DFT results

Mg2CdHgTe4 in Cm, -0.75% biaxial strain in the (001) plane / mBJ / calculated VBM–CBM gap: 1.78 eV
lanthanum yttrium oxide in P3m1, (101̄0) plane strained biaxially by +2.25% / GW (G0W0@PBE) / calculated VBM–CBM gap: 5.84 eV
Al₂RuLa₃O₉ in Cmmm / r2SCAN+rVV10 / calculated VBM–CBM gap: 0.00 eV
tin monosulfide in Pnma / GW (G0W0@PBE) (remark: doubtful: the k-points may have missed a band edge, or a crossing of bands) / calculated VBM–CBM gap: 0.87 eV; vs measured: band gap 1.08 eV (orthorhombic)